{"formula": "an As dangling bond (backed by one As, one Ga and one In) with S in place of the As near the interface of Al2O3 on As-terminated In0.5Ga0.5As(001)", "case": "0.9 Å into the In0.5Ga0.5As from interface 1, the upper As-terminated (001) face of In0.5Ga0.5As against Al2O3", "xc": "HSE06", "remark": "one site in one model; one charge is only metastable; this method missed its lab check", "transition level above valence band of In0.5Ga0.5As (0/-1) [eV]": 0.78}